Calculated properties

Calculations on a 5-atom Cu cluster on bare β-Si₃N₄(0001) (minimum-energy piled-up or vertical arrangement) with r2SCAN+rVV10 (remark: the surface is metastable, as it has a lower form) yield a shortest Cu-Cu distance within the cluster of 2.33 Å, a shortest distance to a surface N atom of 1.89 Å, a net Bader charge on the cluster of 0.98 e, a net Hirshfeld spin moment on the cluster of 0.5 μB and an adhesion energy against the free cluster frozen in this shape (positive if bound) of 10.77 eV.
With r2SCAN+rVV10, we obtain for Cu_3 on bare Ge(100)-p(2×2) featuring buckled surface dimers, no passivation (energetically preferred flat adsorption geometry) a shortest Cu-Cu distance within the cluster of 2.39 Å, a shortest distance to a surface Ge atom of 2.36 Å, a net Bader charge on the cluster of 0.29 e, a net Hirshfeld spin moment on the cluster of 0.0 μB and an adhesion energy against the free cluster frozen in this shape (positive if bound) of 6.00 eV.
Calculations on a 5-atom Cu cluster on bare GaN(10-10) (lowest flat-lying form) with r2SCAN+rVV10 yield a shortest Cu-Cu distance within the cluster of 2.35 Å, a shortest distance to a surface N atom of 1.91 Å, a net Bader charge on the cluster of 0.56 e, a net Hirshfeld spin moment on the cluster of 0.4 μB and an adhesion energy against the free cluster frozen in this shape (positive if bound) of 7.43 eV.
With r2SCAN+rVV10, we obtain for a 6-atom Cu cluster on Ru(0001), with a full layer of H in fcc hollows (energetically preferred flat adsorption geometry) a shortest Cu-Cu distance within the cluster of 2.48 Å, a shortest distance to a surface H atom of 1.88 Å, a net Bader charge on the cluster of 1.09 e, a net Hirshfeld spin moment on the cluster of 0.0 μB and an adhesion energy against the free cluster frozen in this shape (positive if bound) of 8.08 eV.
Calculations on Cu3 cluster on H-terminated Si(110) (one H per top Si atom) (minimum-energy piled-up or vertical arrangement) with r2SCAN+rVV10 yield a shortest Cu-Cu distance within the cluster of 2.29 Å, a shortest distance to a surface H atom of 1.58 Å, a net Bader charge on the cluster of 0.08 e, a net Hirshfeld spin moment on the cluster of 0.4 μB and an adhesion energy against the free cluster frozen in this shape (positive if bound) of 2.59 eV.
With r2SCAN+rVV10, we obtain for a supported Cu4 cluster on CH₃-modified SiO₂(101) (α-cristobalite phase, Si-CH₃ density 4.9 nm⁻²) (minimum-energy piled-up or vertical arrangement) a shortest Cu-Cu distance within the cluster of 2.22 Å, a shortest distance to a surface O atom of 2.04 Å, a net Bader charge on the cluster of 0.05 e, a net Hirshfeld spin moment on the cluster of 0.0 μB and an adhesion energy against the free cluster frozen in this shape (positive if bound) of 1.41 eV.
Calculations on a 6-atom copper cluster supported on the bare (10-10) surface of wurtzite ZnO (minimum-energy piled-up or vertical arrangement) with r2SCAN+rVV10 yield a shortest Cu-Cu distance within the cluster of 2.30 Å, a shortest distance to a surface O atom of 1.90 Å, a net Bader charge on the cluster of 0.76 e, a net Hirshfeld spin moment on the cluster of 0.0 μB and an adhesion energy against the free cluster frozen in this shape (positive if bound) of 7.45 eV.
With r2SCAN+rVV10, we obtain for Cu_2 on clean rutile TiO₂(110) (energetically preferred flat adsorption geometry) (remark: depends on the slab's thickness) a shortest Cu-Cu distance within the cluster of 2.34 Å, a shortest distance to a surface O atom of 2.02 Å, a net Bader charge on the cluster of 0.45 e, a net Hirshfeld spin moment on the cluster of 0.0 μB and an adhesion energy against the free cluster frozen in this shape (positive if bound) of 2.97 eV.
Calculations on 2-atom copper cluster on the (110) surface of tungsten (energetically preferred flat adsorption geometry) with r2SCAN+rVV10 yield a shortest Cu-Cu distance within the cluster of 2.50 Å, a shortest distance to a surface W atom of 2.48 Å, a net Bader charge on the cluster of -0.46 e, a net Hirshfeld spin moment on the cluster of 0.0 μB and an adhesion energy against the free cluster frozen in this shape (positive if bound) of 6.14 eV.
Calculations on a 3-atom Cu cluster on a free monolayer of MoS2, with one top S in 16 missing (lowest heaped or upright form) with r2SCAN+rVV10 yield a shortest Cu-Cu distance within the cluster of 2.29 Å, a shortest distance to a surface S atom of 2.24 Å, a net Bader charge on the cluster of 0.33 e, a net Hirshfeld spin moment on the cluster of 0.1 μB and an adhesion energy against the free cluster frozen in this shape (positive if bound) of 4.88 eV.
With r2SCAN+rVV10, we obtain for a cluster of 6 Cu atoms on a 1L h-BN sheet (energetically preferred flat adsorption geometry) (remark: the flat form isn't level) a shortest Cu-Cu distance within the cluster of 2.30 Å, a shortest distance to a surface N atom of 2.12 Å, a net Bader charge on the cluster of 0.05 e, a net Hirshfeld spin moment on the cluster of 0.0 μB and an adhesion energy against the free cluster frozen in this shape (positive if bound) of 1.26 eV.
Calculations on a 3-atom Cu cluster on bare hexagonal La2O3(0001) (minimum-energy piled-up or vertical arrangement) with r2SCAN+rVV10 yield a shortest Cu-Cu distance within the cluster of 2.24 Å, a shortest distance to a surface O atom of 1.90 Å, a net Bader charge on the cluster of -0.05 e, a net Hirshfeld spin moment on the cluster of 0.7 μB and an adhesion energy against the free cluster frozen in this shape (positive if bound) of 2.86 eV.